r²SCAN run on a-InGaZnO4 (low density, 4.75 g/cc), O atom (bonded to 2 In, 1 Ga and 1 Zn at 1.95 to 2.24 Å), defect-free, melt-quenched sample 4 (remark: such values missed their lab check; a learned potential made the glass) finished: ¹⁷O NMR quadrupolar coupling parameter C_Q = 4.56 MHz, quadrupole asymmetry parameter η = 0.15